DFT results

- O vacancy decorated with 2 H atoms in the interfacial region of GeO2 on Ge(001), z = 0.4 Å into amorphous GeO2, with z = 0 at interface 1: HISS (remark: one site in one model; shallow levels aren't counted) stable defect charge at EF − EV = 0, with EV that of Ge 2 e, stable charge state at the Ge CBM 0.00 e